trinickel aluminide (space group Pm-3m), V_Al–Br complex | PBEsol on rescaled r2SCAN geometries (remark: not checked against measurements; run without spin, though r2SCAN would give the crystal moments; the small cell strains the interstitial, raising its energy) | log10 of the vacancies per host atom needed to trap half of the Br (100 °C): -73.5 | log10 of the vacancies per host atom needed to trap half of the Br (400 °C): -41.3 | log10 of the vacancies per host atom needed to trap half of the Br (800 °C): -26.4